Fm-3m Ni(100) on Pnma CaMnO3(010) / r²SCAN+rVV10 / shortest nearest-neighbor distance across the interface: 1.87 angstrom / interface dipole barrier: -1.06 eV
film of InPO4(112) on Sr3P4(100) / r²SCAN+rVV10 / shortest nearest-neighbor distance across the interface: 2.37 angstrom
film of hexagonal C(0001) on Ag4SiO4(101) / r²SCAN+rVV10 / shortest nearest-neighbor distance across the interface: 2.39 angstrom / interface dipole barrier: -0.723 eV
film of Al(100) on B6O(10-11) / r²SCAN+rVV10 / shortest nearest-neighbor distance across the interface: 1.86 angstrom / interface dipole barrier: -0.491 eV
film of Nb(100) on HfO2(010) [Pbca] / r²SCAN+rVV10 / shortest nearest-neighbor distance across the interface: 2.10 angstrom / interface dipole barrier: -0.0832 eV
P63/mmc C(0001) on P212121 BaSiO3(001) / r²SCAN+rVV10 / shortest nearest-neighbor distance across the interface: 2.95 angstrom / interface dipole barrier: -0.0908 eV
film of Ca(111) on InVO4(112), coincidence cell 3 / r²SCAN+rVV10 / shortest nearest-neighbor distance across the interface: 2.16 angstrom / interface dipole barrier: -1.88 eV
film of Au(111) on RbLaO2(0001) / r²SCAN+rVV10 / shortest nearest-neighbor distance across the interface: 3.46 angstrom / interface dipole barrier: 3.61 eV
film of cubic C(111) on Tl2PtCl6(111) / r²SCAN+rVV10 / shortest nearest-neighbor distance across the interface: 1.80 angstrom
film of TaMoN(001) on OsSb2(101) / r²SCAN+rVV10 / shortest nearest-neighbor distance across the interface: 2.47 angstrom / interface dipole barrier: -2.26 eV
Fm-3m Pt(111) on Fm-3m CeO2(111), fit 3 / r²SCAN+rVV10 / shortest nearest-neighbor distance across the interface: 2.04 angstrom / interface dipole barrier: 1.20 eV
Fm-3m Au(110) on I4/mmm Pr2O2Te(103) / r²SCAN+rVV10 / shortest nearest-neighbor distance across the interface: 2.40 angstrom / interface dipole barrier: 1.72 eV
I4/mmm MoSi2(101) on Fm-3m Li2O(111) / r²SCAN+rVV10 / shortest nearest-neighbor distance across the interface: 1.69 angstrom / interface dipole barrier: 2.14 eV
film of Cr2AlC(0001) on cubic ZrO2(111) / r²SCAN+rVV10 / shortest nearest-neighbor distance across the interface: 1.99 angstrom / interface dipole barrier: 0.746 eV
film of Al(100) on ZnSb(100) / r²SCAN+rVV10 / shortest nearest-neighbor distance across the interface: 2.64 angstrom / interface dipole barrier: -0.590 eV
film of Ir2P(111) on GeSe(100) / r²SCAN+rVV10 / shortest nearest-neighbor distance across the interface: 2.40 angstrom / interface dipole barrier: 0.699 eV
Pm-3n Nb3Sn(100) on Fd-3m Y2Ti2O7(100) / r²SCAN+rVV10 / shortest nearest-neighbor distance across the interface: 2.05 angstrom / interface dipole barrier: 0.440 eV
Pm-3m TiIr3(100) on F-43m CdSe(100) / r²SCAN+rVV10 / shortest nearest-neighbor distance across the interface: 2.49 angstrom / interface dipole barrier: 1.06 eV
film of MgAu(100) on RuTe2(100) / r²SCAN+rVV10 / shortest nearest-neighbor distance across the interface: 2.79 angstrom / interface dipole barrier: -1.19 eV
film of V3S(100) on HfSiO4(110) / r²SCAN+rVV10 / shortest nearest-neighbor distance across the interface: 2.00 angstrom / interface dipole barrier: -0.607 eV
film of WN(10-12) on CuBS2(110) / r²SCAN+rVV10 / shortest nearest-neighbor distance across the interface: 2.11 angstrom / interface dipole barrier: -0.125 eV
film of Bi2Ir2O7(110) on AlInAs2(100) [zincblende (110)] / r²SCAN+rVV10 / shortest nearest-neighbor distance across the interface: 1.76 angstrom / interface dipole barrier: -0.643 eV
film of Er(10-11) on Ba2ZnAs2(010) / r²SCAN+rVV10 / shortest nearest-neighbor distance across the interface: 2.85 angstrom / interface dipole barrier: 1.35 eV
film of Ag(111) on ferroelectric orthorhombic ZrO2(110), coincidence cell 3 / r²SCAN+rVV10 / shortest nearest-neighbor distance across the interface: 2.35 angstrom / interface dipole barrier: 0.875 eV